Calculated properties

Q: What does ensemble Monte Carlo (on r2SCAN's valleys corrected by HSE06) give for HfSnO4 (space group Pmma) (bands: hse06, direction: fastest, kelvin: 300, field: 300, length: 50)?
A: The average electron velocity over the first 50 nm at 300 kV/cm is 1.59 10⁷ cm/s and the longitudinal electron mobility (∥ E, Monte Carlo) is 190 cm²/(V s).